Relaxed structures from a DFT study of the reaction O-AlEt2* + H2O2 → O-AlEt(OEt)* + H2O (oxidant's insertion; following O-H* + AlEt3 → O-AlEt2* + C2H6; the grafted Al is bonded to one O and one OH of the surface) on hydroxylated α-Al2O3(0001), with 15.3 bridging OH per nm²

They can include metastable forms and reference structures, such as a clean host or a free molecule. Learned potentials proposed many of the starting structures, and made any amorphous part.

A slab (Al50C4H32O86), relaxed in r2SCAN+rVV10 with the first 35 atoms held:
172
Lattice="12.5758 0 0 -6.2879 10.891 0 0 0 25" pbc="T T F"
Al 0.001 0 6
Al 8.085 1.556 6
Al 3.594 3.112 6
Al -0.897 4.668 6
Al 7.187 6.224 6
Al 2.696 7.78 6
Al -1.796 9.335 6
O 11.002 0.59 6.137
O 1.299 1.069 6.137
O 3.871 1.453 6.137
O 6.511 2.146 6.137
O 9.383 2.625 6.137
O -0.621 3.009 6.137
O 2.019 3.702 6.137
O 4.892 4.181 6.137
O 7.464 4.565 6.137
O -2.472 5.258 6.137
O 0.401 5.737 6.137
O 2.972 6.121 6.137
O 5.612 6.814 6.137
O -4.091 7.293 6.137
O -1.519 7.677 6.137
O 1.121 8.369 6.137
O 3.994 8.848 6.137
O 6.565 9.233 6.137
O -3.37 9.925 6.137
O -0.498 10.404 6.137
O 2.074 10.788 6.137
Al 5.39 1.038 7.002
Al 0.899 2.594 7.002
Al 8.984 4.149 7.002
Al 4.492 5.705 7.002
Al 0.001 7.261 7.002
Al -4.49 8.817 7.002
Al 3.594 10.373 7.002
Al 2.695 0.518 7.283
Al 10.779 2.072 7.281
Al 6.29 3.63 7.282
Al 1.799 5.189 7.28
Al -2.696 6.744 7.277
Al 5.39 8.299 7.282
Al 0.9 9.854 7.281
O 4.276 0.068 8.283
O 6.788 0.558 8.279
O 9.598 0.932 8.279
O -0.213 1.622 8.279
O 2.298 2.122 8.289
O 5.109 2.491 8.285
O 7.869 3.175 8.283
O 10.379 3.67 8.274
O 0.621 4.046 8.283
O 3.381 4.727 8.285
O 5.891 5.22 8.282
O 8.698 5.598 8.279
O -1.12 6.289 8.27
O 1.399 6.783 8.276
O 4.208 7.152 8.277
O 6.971 7.845 8.277
O -3.094 8.34 8.274
O -0.287 8.712 8.279
O 2.476 9.4 8.278
O 4.993 9.894 8.275
O -4.774 10.271 8.278
Al -0.905 4.668 9.131
Al 7.189 6.224 9.148
Al 0 -0.001 9.152
Al 8.087 1.548 9.157
Al 3.603 3.11 9.157
Al 2.698 7.782 9.159
Al -1.802 9.335 9.157
Al 5.392 1.028 9.617
Al 0.901 2.594 9.615
Al 8.976 4.143 9.614
Al 4.497 5.705 9.61
Al -0.01 7.279 9.598
Al -4.492 8.819 9.61
Al 3.59 10.367 9.615
O -0.631 3.228 10.444
O 0.191 5.64 10.434
O 8.36 0.115 10.467
O 11.189 0.476 10.464
O 1.119 0.97 10.471
O 3.866 1.679 10.465
O 6.699 2.029 10.467
O 9.197 2.516 10.47
O 2.217 3.613 10.504
O 4.697 4.083 10.504
O 7.463 4.784 10.473
O -2.297 5.143 10.473
O 2.973 6.321 10.455
O 5.807 6.699 10.452
O 8.3 7.183 10.458
O -1.533 7.89 10.452
O 1.308 8.238 10.469
O 3.803 8.735 10.453
O 6.567 9.461 10.458
O -3.184 9.812 10.462
O -0.681 10.288 10.47
Al 1.744 5.233 11.318
Al 2.702 0.504 11.393
Al 10.777 2.063 11.389
Al 6.303 3.617 11.39
Al -2.701 6.746 11.386
Al 5.392 8.306 11.374
Al 0.908 9.836 11.407
Al 12.559 0.021 11.729
Al 8.064 1.561 11.735
Al 3.578 3.104 11.738
Al -0.918 4.654 11.687
Al 7.166 6.247 11.714
Al -1.807 9.341 11.734
Al 2.667 7.762 11.753
O 0.647 4.194 12.503
O 4.258 7.335 12.508
O -0.262 8.852 12.541
O 6.934 0.433 12.607
O 9.611 1.101 12.567
O -0.42 1.548 12.621
O 2.456 1.995 12.623
H 0.331 2.165 12.639
O 5.133 2.635 12.555
O 7.662 3.094 12.63
O -2.035 3.561 12.612
O 6.027 5.114 12.613
O 8.705 5.785 12.596
O -1.255 6.202 12.596
H -0.5 6.822 12.555
O 6.772 7.769 12.613
O -2.941 8.216 12.593
H 7.524 8.384 12.636
O 2.277 9.302 12.624
O 5.137 9.788 12.597
H 3.044 9.899 12.649
O -4.764 10.434 12.566
O -2.217 10.867 12.622
H 4.838 0.573 12.651
H 8.419 3.702 12.671
H 4.204 5.085 12.715
O 1.683 6.561 12.671
O 3.336 4.621 12.835
H -1.662 3.271 13.448
H 0.679 4.454 13.437
H 4.452 7.445 13.439
H 5.475 9.492 13.446
H 7.254 0.13 13.459
H 9.789 1.303 13.485
H 2.83 1.701 13.457
H 5.335 2.791 13.477
H 6.403 4.84 13.454
H 8.774 6.132 13.488
H -2.699 8.026 13.509
H -0.114 8.82 13.489
H -4.591 10.646 13.483
Al 2.44 5.743 14.054
H -1.638 6.462 14.121
H 1.332 2.714 14.913
H 4.78 6.624 15.01
O -1.905 6.864 15.004
H 3.25 8.699 14.997
H 0.055 4.864 15.09
C 1.134 4.848 15.308
C 3.727 6.579 15.325
O -0.745 7.7 15.264
C 1.535 3.421 15.722
H -0.172 7.075 15.734
C 3.275 7.969 15.812
H 2.605 3.356 15.945
H 1.23 5.492 16.198
H 3.749 5.903 16.192
H 2.257 7.937 16.216
H 1.002 3.065 16.608
H 3.912 8.372 16.606

A slab (Al50C4H32O86), relaxed in r2SCAN+rVV10 with the first 35 atoms held:
172
Lattice="12.5758 0 0 -6.2879 10.891 0 0 0 25" pbc="T T F"
Al 0.001 0 6
Al 8.085 1.556 6
Al 3.594 3.112 6
Al -0.897 4.668 6
Al 7.187 6.224 6
Al 2.696 7.78 6
Al -1.796 9.335 6
O 11.002 0.59 6.137
O 1.299 1.069 6.137
O 3.871 1.453 6.137
O 6.511 2.146 6.137
O 9.383 2.625 6.137
O -0.621 3.009 6.137
O 2.019 3.702 6.137
O 4.892 4.181 6.137
O 7.464 4.565 6.137
O -2.472 5.258 6.137
O 0.401 5.737 6.137
O 2.972 6.121 6.137
O 5.612 6.814 6.137
O -4.091 7.293 6.137
O -1.519 7.677 6.137
O 1.121 8.369 6.137
O 3.994 8.848 6.137
O 6.565 9.233 6.137
O -3.37 9.925 6.137
O -0.498 10.404 6.137
O 2.074 10.788 6.137
Al 5.39 1.038 7.002
Al 0.899 2.594 7.002
Al 8.984 4.149 7.002
Al 4.492 5.705 7.002
Al 0.001 7.261 7.002
Al -4.49 8.817 7.002
Al 3.594 10.373 7.002
Al 2.695 0.518 7.283
Al 10.779 2.073 7.28
Al 6.29 3.63 7.281
Al 1.799 5.189 7.28
Al -2.696 6.743 7.278
Al 5.39 8.299 7.282
Al 0.9 9.854 7.281
O 4.277 0.067 8.283
O 6.788 0.557 8.278
O 9.598 0.932 8.278
O -0.213 1.623 8.279
O 2.298 2.121 8.288
O 5.109 2.49 8.284
O 7.869 3.175 8.281
O 10.379 3.67 8.274
O 0.62 4.047 8.284
O 3.38 4.728 8.284
O 5.889 5.221 8.28
O 8.698 5.598 8.277
O -1.119 6.289 8.273
O 1.399 6.783 8.278
O 4.206 7.152 8.278
O 6.971 7.846 8.275
O -3.092 8.339 8.276
O -0.287 8.712 8.282
O 2.475 9.4 8.279
O 4.993 9.894 8.276
O -4.774 10.271 8.277
Al -0.906 4.667 9.134
Al 7.188 6.224 9.147
Al 0.001 0 9.152
Al 8.089 1.55 9.153
Al 3.602 3.11 9.154
Al 2.698 7.782 9.162
Al -1.801 9.335 9.157
Al 5.392 1.029 9.614
Al 0.9 2.596 9.616
Al 8.976 4.146 9.614
Al 4.495 5.706 9.61
Al -0.011 7.275 9.601
Al -4.492 8.817 9.611
Al 3.592 10.367 9.614
O -0.632 3.229 10.444
O 0.192 5.641 10.443
O 8.362 0.116 10.464
O 11.189 0.478 10.464
O 1.119 0.97 10.47
O 3.868 1.675 10.464
O 6.699 2.027 10.466
O 9.197 2.517 10.468
O 2.219 3.61 10.5
O 4.698 4.081 10.498
O 7.458 4.782 10.464
O -2.293 5.146 10.472
O 2.971 6.32 10.458
O 5.804 6.699 10.451
O 8.297 7.181 10.453
O -1.527 7.891 10.467
O 1.305 8.236 10.475
O 3.8 8.735 10.454
O 6.568 9.462 10.458
O -3.182 9.813 10.461
O -0.679 10.29 10.471
Al 1.747 5.228 11.327
Al 2.701 0.503 11.391
Al 10.779 2.067 11.392
Al 6.303 3.618 11.384
Al -2.711 6.739 11.396
Al 5.39 8.306 11.374
Al 0.912 9.838 11.391
Al 12.557 0.023 11.726
Al 8.065 1.567 11.729
Al 3.58 3.101 11.732
Al -0.915 4.662 11.693
Al 7.163 6.247 11.715
Al -1.808 9.338 11.734
Al 2.663 7.755 11.762
O 0.649 4.186 12.5
O 4.258 7.338 12.508
O 6.943 0.429 12.612
H 4.836 0.578 12.648
O 9.608 1.104 12.568
O -0.421 1.547 12.621
O 2.462 1.99 12.622
H 0.323 2.173 12.642
O 5.135 2.629 12.552
O 7.661 3.097 12.626
O -2.038 3.566 12.604
O 6.022 5.112 12.609
O 8.696 5.776 12.578
O -1.271 6.199 12.626
H -0.532 6.838 12.61
O 6.768 7.771 12.612
O -2.951 8.218 12.574
H 7.524 8.382 12.632
O -0.259 8.845 12.56
O 2.274 9.303 12.624
O 5.134 9.79 12.595
H 3.046 9.894 12.645
O -4.766 10.438 12.571
O -2.212 10.863 12.628
H 8.413 3.713 12.662
H 4.205 5.086 12.698
O 1.688 6.553 12.686
O 3.34 4.617 12.818
H 7.326 0.139 13.443
H 0.706 4.404 13.445
H 6.402 4.842 13.449
H 4.458 7.43 13.44
H 5.471 9.491 13.442
H 9.789 1.319 13.482
H 2.851 1.701 13.451
H 5.334 2.805 13.471
H -1.702 3.306 13.466
H 8.784 6.055 13.496
H -2.808 8.005 13.502
H -0.083 9.037 13.481
H -4.616 10.698 13.479
Al 2.444 5.715 14.062
H -1.559 6.052 14.213
H 1.582 2.622 14.99
H 4.799 6.562 14.99
H 3.327 8.68 14.967
H 0.13 4.633 15.108
O -3.031 6.842 15.09
O -1.824 6.018 15.182
C 1.205 4.741 15.31
C 3.749 6.551 15.319
C 1.755 3.378 15.761
C 3.339 7.959 15.79
H 2.835 3.413 15.943
H -3.139 7.08 16.017
H 1.214 5.427 16.169
H 3.759 5.887 16.194
H 2.324 7.955 16.201
H 3.995 8.356 16.572
H 1.29 3.012 16.682

A slab (Al50C4H32O86), relaxed in r2SCAN+rVV10 with the first 35 atoms held:
172
Lattice="12.5758 0 0 -6.2879 10.891 0 0 0 25" pbc="T T F"
Al 0.001 0 6
Al 8.085 1.556 6
Al 3.594 3.112 6
Al -0.897 4.668 6
Al 7.187 6.224 6
Al 2.696 7.78 6
Al -1.796 9.335 6
O 11.002 0.59 6.137
O 1.299 1.069 6.137
O 3.871 1.453 6.137
O 6.511 2.146 6.137
O 9.383 2.625 6.137
O -0.621 3.009 6.137
O 2.019 3.702 6.137
O 4.892 4.181 6.137
O 7.464 4.565 6.137
O -2.472 5.258 6.137
O 0.401 5.737 6.137
O 2.972 6.121 6.137
O 5.612 6.814 6.137
O -4.091 7.293 6.137
O -1.519 7.677 6.137
O 1.121 8.369 6.137
O 3.994 8.848 6.137
O 6.565 9.233 6.137
O -3.37 9.925 6.137
O -0.498 10.404 6.137
O 2.074 10.788 6.137
Al 5.39 1.038 7.002
Al 0.899 2.594 7.002
Al 8.984 4.149 7.002
Al 4.492 5.705 7.002
Al 0.001 7.261 7.002
Al -4.49 8.817 7.002
Al 3.594 10.373 7.002
Al 2.695 0.518 7.283
Al 10.78 2.073 7.28
Al 6.29 3.631 7.281
Al 1.798 5.189 7.281
Al -2.696 6.743 7.279
Al 5.39 8.299 7.282
Al 0.9 9.853 7.281
O 4.276 0.067 8.283
O 6.788 0.559 8.279
O 9.598 0.932 8.278
O -0.213 1.622 8.278
O 2.298 2.122 8.287
O 5.109 2.49 8.285
O 7.868 3.174 8.281
O 10.378 3.668 8.274
O 0.619 4.046 8.284
O 3.378 4.729 8.282
O 5.89 5.221 8.279
O 8.696 5.597 8.278
O -1.119 6.289 8.273
O 1.399 6.784 8.278
O 4.206 7.153 8.277
O 6.973 7.845 8.277
O -3.092 8.338 8.277
O -0.285 8.713 8.281
O 2.476 9.4 8.279
O 4.994 9.895 8.275
O -4.772 10.27 8.278
Al 8.088 1.551 9.147
Al -0.906 4.666 9.14
Al 0.004 0 9.151
Al 3.6 3.112 9.153
Al 7.187 6.223 9.151
Al 2.698 7.782 9.162
Al -1.799 9.334 9.155
Al 5.391 1.033 9.616
Al 0.899 2.597 9.617
Al 8.975 4.146 9.612
Al 4.494 5.707 9.609
Al -0.01 7.273 9.603
Al -4.491 8.813 9.612
Al 3.595 10.366 9.612
O -0.63 3.231 10.447
O 0.194 5.641 10.443
O 5.806 6.704 10.445
O 8.36 0.114 10.461
O 11.191 0.477 10.462
O 1.119 0.969 10.47
O 3.863 1.673 10.46
O 6.701 2.031 10.475
O 9.196 2.515 10.469
O 2.215 3.61 10.502
O 4.693 4.078 10.489
O 7.457 4.776 10.469
O -2.294 5.141 10.463
O 2.97 6.322 10.459
O 8.302 7.18 10.464
O -1.525 7.898 10.462
O 1.304 8.238 10.477
O 3.8 8.737 10.453
O 6.568 9.461 10.457
O -3.183 9.809 10.467
O -0.678 10.295 10.472
Al 1.745 5.227 11.333
Al 2.699 0.503 11.394
Al 10.787 2.068 11.387
Al 6.286 3.625 11.39
Al -2.694 6.734 11.397
Al 5.392 8.307 11.37
Al 0.909 9.837 11.392
Al 12.559 0.022 11.727
Al 8.078 1.551 11.712
Al 3.579 3.096 11.729
Al -0.925 4.676 11.707
Al 7.158 6.244 11.721
Al -1.809 9.343 11.728
Al 2.662 7.756 11.762
O 0.64 4.196 12.512
O 4.259 7.343 12.509
O 6.954 0.441 12.623
O 9.616 1.094 12.56
O -0.418 1.547 12.621
O 2.456 1.992 12.62
H 0.328 2.17 12.642
O 5.13 2.636 12.552
O 7.694 3.092 12.637
O -2.045 3.553 12.603
H 8.444 3.719 12.642
O 6.011 5.113 12.583
O 8.698 5.755 12.564
O -1.313 6.192 12.619
O 6.767 7.769 12.613
O -2.944 8.216 12.604
H 7.526 8.375 12.647
O -0.264 8.86 12.567
O 2.274 9.306 12.625
O 5.137 9.79 12.597
H 3.047 9.895 12.643
O -4.765 10.434 12.568
O -2.214 10.865 12.625
H 4.826 0.589 12.655
H 4.205 5.085 12.67
O 1.696 6.556 12.693
H -0.563 6.81 12.665
O 3.337 4.618 12.803
H 7.348 0.135 13.444
H 0.678 4.45 13.448
H 4.46 7.465 13.436
H 5.486 9.49 13.44
H 9.809 1.286 13.476
H 2.829 1.712 13.46
H 5.293 2.791 13.491
H -1.683 3.285 13.451
H 6.271 4.939 13.503
H 8.848 5.957 13.488
H -2.599 7.95 13.459
H -0.088 9.08 13.481
H -4.6 10.666 13.481
H 7.106 2.953 14.13
Al 2.462 5.711 14.058
H 1.365 2.66 14.903
H 4.859 6.498 14.935
O 6.578 2.979 14.989
H 3.416 8.623 15.037
H 0.111 4.818 15.105
O 6.653 4.419 15.235
C 1.19 4.793 15.315
C 3.823 6.482 15.305
C 1.597 3.364 15.707
H 5.813 4.564 15.693
C 3.45 7.878 15.839
H 2.674 3.287 15.898
H 1.282 5.439 16.2
H 3.842 5.788 16.16
H 2.452 7.872 16.288
H 1.091 3.005 16.608
H 4.141 8.245 16.604

A slab (Al50C4H30O85), relaxed in r2SCAN+rVV10 with the first 35 atoms held:
169
Lattice="12.5758 0 0 -6.2879 10.891 0 0 0 25" pbc="T T F"
Al 0.001 0 6
Al 8.085 1.556 6
Al 3.594 3.112 6
Al -0.897 4.668 6
Al 7.187 6.224 6
Al 2.696 7.78 6
Al -1.796 9.335 6
O 11.002 0.59 6.137
O 1.299 1.069 6.137
O 3.871 1.453 6.137
O 6.511 2.146 6.137
O 9.383 2.625 6.137
O -0.621 3.009 6.137
O 2.019 3.702 6.137
O 4.892 4.181 6.137
O 7.464 4.565 6.137
O -2.472 5.258 6.137
O 0.401 5.737 6.137
O 2.972 6.121 6.137
O 5.612 6.814 6.137
O -4.091 7.293 6.137
O -1.519 7.677 6.137
O 1.121 8.369 6.137
O 3.994 8.848 6.137
O 6.565 9.233 6.137
O -3.37 9.925 6.137
O -0.498 10.404 6.137
O 2.074 10.788 6.137
Al 5.39 1.038 7.002
Al 0.899 2.594 7.002
Al 8.984 4.149 7.002
Al 4.492 5.705 7.002
Al 0.001 7.261 7.002
Al -4.49 8.817 7.002
Al 3.594 10.373 7.002
Al 2.695 0.519 7.283
Al 10.78 2.073 7.28
Al 6.29 3.63 7.281
Al 1.798 5.189 7.281
Al -2.695 6.743 7.278
Al 5.39 8.299 7.282
Al 0.9 9.854 7.28
O 4.275 0.068 8.284
O 6.788 0.558 8.277
O 9.598 0.931 8.277
O -0.212 1.621 8.277
O 2.299 2.122 8.288
O 5.108 2.491 8.285
O 7.868 3.175 8.281
O 10.378 3.67 8.271
O 0.62 4.047 8.284
O 3.38 4.729 8.285
O 5.89 5.222 8.281
O 8.697 5.599 8.277
O -1.12 6.29 8.271
O 1.4 6.784 8.277
O 4.207 7.152 8.28
O 6.971 7.845 8.279
O -3.093 8.34 8.277
O -0.285 8.713 8.279
O 2.477 9.399 8.279
O 4.994 9.893 8.276
O -4.773 10.271 8.279
Al 0.001 0.001 9.15
Al -0.908 4.666 9.142
Al 7.189 6.223 9.149
Al 8.089 1.549 9.151
Al 3.601 3.111 9.156
Al 2.698 7.78 9.161
Al -1.799 9.335 9.154
Al 5.391 1.031 9.613
Al 0.899 2.599 9.618
Al 8.978 4.145 9.611
Al 4.494 5.706 9.611
Al -0.011 7.274 9.6
Al -4.491 8.817 9.612
Al 3.593 10.366 9.613
O -0.636 3.228 10.438
O 0.187 5.644 10.436
O 8.362 0.114 10.462
O 11.19 0.475 10.461
O 1.121 0.972 10.47
O 3.868 1.677 10.467
O 6.7 2.026 10.464
O 9.195 2.514 10.464
O 2.225 3.613 10.501
O 4.703 4.081 10.499
O 7.461 4.785 10.465
O -2.295 5.14 10.462
O 2.971 6.32 10.465
O 5.804 6.7 10.459
O 8.302 7.185 10.463
O -1.526 7.9 10.457
O 1.306 8.237 10.474
O 3.803 8.734 10.457
O 6.568 9.461 10.459
O -3.185 9.812 10.47
O -0.68 10.294 10.469
Al 1.725 5.225 11.326
Al 2.7 0.509 11.394
Al 10.78 2.069 11.383
Al 6.308 3.616 11.38
Al -2.689 6.734 11.388
Al 5.392 8.307 11.376
Al 0.91 9.838 11.388
Al 12.559 0.024 11.723
Al 8.068 1.563 11.726
Al 3.583 3.107 11.736
Al -0.923 4.672 11.717
Al 7.168 6.251 11.718
Al -1.81 9.344 11.727
Al 2.664 7.756 11.756
O 0.641 4.192 12.487
O 4.257 7.34 12.531
O 6.945 0.429 12.612
H 4.836 0.584 12.645
O 9.61 1.094 12.564
O -0.417 1.551 12.611
O 2.462 2.002 12.634
H 0.32 2.186 12.614
O 5.141 2.627 12.551
O 7.666 3.094 12.624
O -2.045 3.548 12.606
H 8.425 3.701 12.649
O 6.031 5.11 12.61
O 8.7 5.762 12.566
O -1.318 6.195 12.613
O 6.77 7.77 12.62
O -2.938 8.215 12.61
O -0.264 8.854 12.561
O 2.273 9.303 12.622
O 5.14 9.791 12.6
H 3.039 9.902 12.644
O -4.764 10.44 12.57
O -2.212 10.869 12.627
H 4.261 5.072 12.697
O 1.695 6.553 12.686
H -0.562 6.801 12.671
H 7.526 8.379 12.652
O 3.386 4.623 12.835
H 7.336 0.138 13.439
H 6.414 4.832 13.446
H 4.453 7.528 13.449
H -2.556 7.933 13.444
H 5.496 9.503 13.444
H 9.788 1.333 13.473
H 2.85 1.7 13.459
H 5.342 2.803 13.469
H -1.668 3.292 13.451
H 0.74 4.331 13.461
H 8.876 6.007 13.474
H -0.076 9.064 13.475
H -4.61 10.687 13.482
Al 2.51 5.752 14.028
O 1.318 4.783 14.889
H 0.317 2.285 14.966
H 3.332 8.715 14.96
H 4.766 6.57 15.078
C 3.705 6.586 15.368
H 2.549 3.245 15.55
C 1.622 3.779 15.828
C 3.309 8.011 15.797
C 0.482 2.783 15.925
H -0.439 3.298 16.207
H 2.285 8.034 16.18
H 3.665 5.937 16.254
H 3.955 8.412 16.586
H 0.692 2.02 16.679
H 1.806 4.231 16.812

A slab (Al50C4H30O85), relaxed in r2SCAN+rVV10 with the first 35 atoms held:
169
Lattice="12.5758 0 0 -6.2879 10.891 0 0 0 25" pbc="T T F"
Al 0.001 0 6
Al 8.085 1.556 6
Al 3.594 3.112 6
Al -0.897 4.668 6
Al 7.187 6.224 6
Al 2.696 7.78 6
Al -1.796 9.335 6
O 11.002 0.59 6.137
O 1.299 1.069 6.137
O 3.871 1.453 6.137
O 6.511 2.146 6.137
O 9.383 2.625 6.137
O -0.621 3.009 6.137
O 2.019 3.702 6.137
O 4.892 4.181 6.137
O 7.464 4.565 6.137
O -2.472 5.258 6.137
O 0.401 5.737 6.137
O 2.972 6.121 6.137
O 5.612 6.814 6.137
O -4.091 7.293 6.137
O -1.519 7.677 6.137
O 1.121 8.369 6.137
O 3.994 8.848 6.137
O 6.565 9.233 6.137
O -3.37 9.925 6.137
O -0.498 10.404 6.137
O 2.074 10.788 6.137
Al 5.39 1.038 7.002
Al 0.899 2.594 7.002
Al 8.984 4.149 7.002
Al 4.492 5.705 7.002
Al 0.001 7.261 7.002
Al -4.49 8.817 7.002
Al 3.594 10.373 7.002
Al 2.695 0.519 7.283
Al 10.78 2.073 7.28
Al 6.29 3.631 7.281
Al 1.797 5.189 7.281
Al -2.695 6.743 7.278
Al 5.39 8.299 7.282
Al 0.9 9.854 7.28
O 4.275 0.068 8.283
O 6.788 0.557 8.277
O 9.599 0.931 8.278
O -0.212 1.621 8.277
O 2.298 2.122 8.288
O 5.108 2.491 8.285
O 7.868 3.175 8.281
O 10.378 3.669 8.271
O 0.62 4.047 8.284
O 3.38 4.729 8.285
O 5.89 5.222 8.282
O 8.697 5.599 8.276
O -1.12 6.29 8.271
O 1.4 6.784 8.277
O 4.207 7.152 8.28
O 6.971 7.845 8.279
O -3.093 8.34 8.276
O -0.285 8.713 8.279
O 2.477 9.399 8.279
O 4.993 9.893 8.276
O -4.773 10.271 8.279
Al -0.909 4.666 9.141
Al 7.189 6.223 9.149
Al 0.002 0.001 9.151
Al 8.089 1.549 9.151
Al 3.601 3.111 9.156
Al 2.697 7.78 9.161
Al -1.8 9.335 9.154
Al 5.391 1.031 9.613
Al 0.898 2.599 9.618
Al 8.977 4.144 9.611
Al 4.494 5.705 9.612
Al -0.012 7.275 9.599
Al -4.492 8.817 9.612
Al 3.594 10.366 9.613
O -0.636 3.228 10.439
O 0.186 5.644 10.434
O 8.362 0.113 10.462
O 11.19 0.476 10.463
O 1.12 0.972 10.472
O 3.867 1.677 10.466
O 6.701 2.025 10.462
O 9.196 2.514 10.464
O 2.225 3.614 10.502
O 4.703 4.081 10.499
O 7.46 4.785 10.465
O -2.296 5.14 10.461
O 2.971 6.319 10.464
O 5.804 6.7 10.46
O 8.302 7.185 10.463
O -1.526 7.9 10.457
O 1.306 8.237 10.473
O 3.803 8.734 10.458
O 6.568 9.461 10.46
O -3.185 9.812 10.469
O -0.68 10.293 10.469
Al 1.723 5.225 11.323
Al 2.7 0.509 11.394
Al 10.78 2.068 11.385
Al 6.308 3.615 11.378
Al -2.689 6.734 11.387
Al 5.392 8.307 11.376
Al 0.91 9.837 11.388
Al 12.559 0.026 11.726
Al 8.068 1.562 11.725
Al 3.584 3.108 11.737
Al -0.925 4.671 11.715
Al 7.167 6.251 11.718
Al -1.809 9.344 11.727
Al 2.664 7.755 11.756
O 5.144 2.623 12.546
O 0.638 4.193 12.488
O 4.257 7.339 12.533
O 6.945 0.429 12.612
H 4.835 0.585 12.644
O 9.609 1.092 12.563
O -0.419 1.55 12.62
O 2.462 2.002 12.63
H 0.318 2.185 12.634
O 7.666 3.093 12.624
O -2.048 3.549 12.604
H 8.427 3.7 12.649
O 6.031 5.109 12.611
O 8.7 5.762 12.566
O -1.319 6.194 12.612
O 6.77 7.77 12.619
O -2.938 8.215 12.609
O -0.264 8.853 12.56
O 2.273 9.301 12.622
O 5.141 9.79 12.601
H 3.04 9.9 12.643
O -4.763 10.439 12.569
O -2.211 10.868 12.627
H 4.269 5.066 12.706
O 1.696 6.551 12.684
H -0.563 6.802 12.67
H 7.527 8.379 12.651
O 3.391 4.62 12.84
H 7.337 0.137 13.439
H -1.671 3.29 13.448
H 6.417 4.828 13.445
H -2.556 7.933 13.444
H 5.497 9.5 13.444
H 9.791 1.324 13.473
H 2.842 1.708 13.462
H 5.347 2.793 13.465
H 0.728 4.359 13.46
H 8.877 6.007 13.474
H 4.452 7.528 13.451
H -0.075 9.064 13.474
H -4.602 10.678 13.482
Al 2.508 5.746 14.026
O 1.302 4.795 14.884
H 3.296 8.707 14.977
H 4.753 6.582 15.1
H 1.221 2.8 15.357
C 3.689 6.58 15.378
C 1.585 3.749 15.782
C 3.265 7.996 15.809
H 2.672 3.631 15.926
H 2.232 8.001 16.17
H 3.646 5.926 16.26
H 3.887 8.399 16.614
H -0.153 4.109 16.996
C 0.925 3.998 17.124
H 1.31 4.918 17.569
H 1.111 3.172 17.815
